| Crystal | Case | Theory | Remark | ⁶⁷Zn NMR quadrupolar coupling parameter C_Q [MHz] |
|---|---|---|---|---|
| amorphous InGaZnO4 | Zn atom (bonded to 4 O; 3.21 Å from the defect) at interstitial H (charge -1; as H on metal; nearest metals Zn at 1.6 Å, Zn at 1.7 Å, Zn at 3.0 Å, Ga at 3.1 Å and Zn at 3.2 Å) | HSE06 on r2SCAN geometries | such values missed their lab check; a learned potential made the glass; usually not the lowest form at this charge | 22.3 |